Calculated properties

compound & case & method & remark & oxygen-17 quadrupolar coupling C_Q [MHz] & asymmetry parameter of the nuclear quadrupole interaction \\
\hline
amorphous-phase InGaZnO4 & O atom (bonded to 1 In, 1 Ga and 1 Zn at 1.84 to 2.15 Å), defect-free quenched configuration #1 & r2SCAN & such values missed their lab check; a learned potential made the glass & 4.85 & 0.65 \\